First-principles data

Calculations on the reaction Rh(Me-amd)(CO)2* → Rh(CH3NC(CH3)NCH2)(CO)2* + H* on Rh(111) precovered with 10.2 H per nm² (1.57 nm² cell, Me-amd: N,N'-dimethylacetamidinate) with rev-vdW-DF2 (remark: this method missed its lab check on clean surfaces' barriers; a ligand is bound by another atom than usual) yield an activation barrier from the adsorbed reactant of 0.75 eV.

Calculations on the reaction MoH2Cp2* → MoH2(Cp)* + (Cp)* on Mo(321) precovered with 1.8 (Cp) per nm² (1.67 nm² cell) with harmonic transition-state theory on RPBE//rev-vdW-DF2 (remark: an adsorbate's ring lies on the surface, and has nearly left its metal; an adsorbed state may be short-lived; it may split as it lands; the barrier may be far too high, as the path may not begin at the reactant's lowest pose; may be too fast, as any rise to the separated fragments isn't counted) yield a log10 of the forward rate constant in s⁻¹ (200 °C) of 7.8, a log10 of the forward rate constant in s⁻¹ (300 °C) of 8.6 and a log10 of the forward rate constant in s⁻¹ (400 °C) of 9.2.

Calculations on a Zn atom (bonded to 4 O at 1.90 to 2.09 Å) (the lower in coupling of 2 such) in amorphous Ga-Zn oxide (Ga:Zn = 1:5) (defect-free, quenched sample 5) with DFT-r2SCAN (remark: such values missed their lab check; a learned potential made the glass) yield a quadrupole coupling C_Q of ⁶⁷Zn of -26.1 MHz and a field-gradient asymmetry η of 0.47.

Calculations on the reaction Ni(CH3CH(CH2)NC(CH3)NCH(CH3)CH3)(iPr-amd)* → Ni(iPr-amd)* + CH3CH(CH2)NC(CH3)NCH(CH3)CH3* on Ni/Si-terminated NiSi(010) (axes b < a < c) (iPr-amd: N,N'-diisopropylacetamidinate) with harmonic transition-state theory on r2SCAN+rVV10//rev-vdW-DF2 (remark: the same calculation in rev-vdW-DF2 missed its lab check on barriers; no saddle, as the path falls straight to the products) yield a log10 of the backward rate constant in s⁻¹ (300 °C, per site at unit coverages) of -5.1.

Calculations on CHCHCH(a) → C<sub>2</sub>H<sub>2</sub>(a) + CH(a), CoSi<sub>2</sub>(110), Co/Si termination with harmonic transition-state theory on rev-vdW-DF2 (remark: this method missed its lab check on barriers; the barrier may be too low, as DFT didn't follow the whole path; a much lower path may exist) yield a log10 of the forward rate constant in s⁻¹ (200 °C) of -8.9, a log10 of the forward rate constant in s⁻¹ (300 °C) of -5.0, a log10 of the forward rate constant in s⁻¹ (400 °C) of -2.2 and a log10 of the backward rate constant in s⁻¹ (300 °C, per site at unit coverages) of 1.2.

Calculations on the reaction Ge2H6(g) + Cl* → GeH3* + GeH3Cl(g) (exchange with a surface group; the two bonds swap partners) at a surface Ge atom on Ge(110)-Cl surface (1.36 nm² surface cell) with HSE06-D3(BJ)//r2SCAN+rVV10 (remark: not checked against measurements; includes the strain of a crowded layer) yield an adsorption energy before reaction (negative if bound) of -0.32 eV and a reaction energy (from the separated reactants to the separated products, at the best site found) of -0.44 eV.

Calculations on a bilayer of H-MoSTe (S-Mo-Te from the bottom) in AbA BaB stacking (stacking listed bottom to top, anions in uppercase) with HSE06 on r2SCAN+rVV10 geometries (remark: not checked against measurements; rough, as the gap is nearly or fully closed) yield a calculated band gap of 0.08 eV.

Calculations on acetylacetone (enol) adsorbed on α-cristobalite SiO2(101) with 4.9 OCH3 per nm² (non-dissociative adsorption, θ = 0.61 nm⁻²) with rev-vdW-DF2//r2SCAN+rVV10 (remark: not checked against measurements; distant slab atoms move, so it may depend on the cell's size) yield an adsorption energy (negative if bound) of -0.39 eV.